Simulation summary

- Cr2Ti2CN3 [Cmm2], uniaxial strain ε = +1% along [001]: DFT-HSE06 total magnetic moment per atom 0.00 μB/atom
- AgNiO2 [C2/c]: AM05 total magnetic moment per atom 0.19 μB/atom